Calculated properties

CoSi in P213, interstitial Si
functional: DFT-PBEsol
remark: not checked against measurements; its lowest form is Si on Co's site plus Co interstitial
effective E_f of the defect in stoichiometric material at 300 °C: 6.41 eV
pair binding energy (Si on Co's site and Co interstitial, energy released on pairing): 2.13 eV

InGaZnO4 in P2/m, Li on Zn's site, with its cations ordered, net spin 1 μB at charge 0 and 0 μB at charge -1
functional: HISS
generalized coordinate change ΔQ, charge states 0/-1: 4.26 amu^½ Å
maximum ionic displacement between the 0 and -1 charge states: 0.33 Å

clean InP(110) surface, Mo atom (in ClMoO2; bonded to 2 O and Cl, and to P of the surface) of the adsorbed product of the step MoO2Cl2 → MoO2Cl* + Cl*, 0.68 nm⁻² coverage
functional: r2SCAN on r2SCAN+rVV10 geometries
remark: the product may have lower forms
atoms-in-molecules (AIM) charge on Mo in the ground state: 2.15 e

gaseous Co(EtCp), name: (ethylcyclopentadienyl)cobalt
functional: B2GP-PLYP-D3(BJ)//ωB97X-D3(BJ)
vertical IE: 6.85 eV

surface reaction Al(CH2CHCH2)(C2H5)_ads → Al(CH2CHCH2)_ads + C2H5_ads at the Al/Rh-terminated (110) surface of RhAl
functional: harmonic transition-state theory on RPBE//rev-vdW-DF2
remark: the path may not begin at the reactant's pose
log10 k_b (s⁻¹ per site, unit coverages) at 300 °C: 7.8

gas-phase reaction Ti(NMe2)(OH)3 → Ti(NMe2)(OH)2 + OH
functional: r2SCAN-D4//PBE0-D3(BJ)
remark: not checked against measurements
bond-breaking enthalpy at 298 K: 456.1 kJ/mol

gas-phase reaction Si(CH3)3(N(CH3)2) + cyclo[NHSiH2NHSiH2] → Si(CH3)3(NHSiH2NHSiH2N(CH3)2), second reactant: a molecular model of a silazane ring of two Si; surface modeled: silicon nitride
functional: PBE0-D3(BJ)//ωB97X-D3(BJ)
remark: not checked against measurements; a structure keeps a stray imaginary mode
H(products) − H(reactants) at 298 K: -117.0 kJ/mol

(Sc, Ta) co-doped monoclinic HfO2 (P21/c) with 3.12% Sc and 3.12% Ta on the cation sites, relaxed lattice parameters and positions (zero stress), one Hf30ScTaO64 SQS, no configurational averaging
functional: r2SCAN+rVV10
density ρ: 10.038 g/cm3
effective polar vibrational mode frequency: 346 cm⁻¹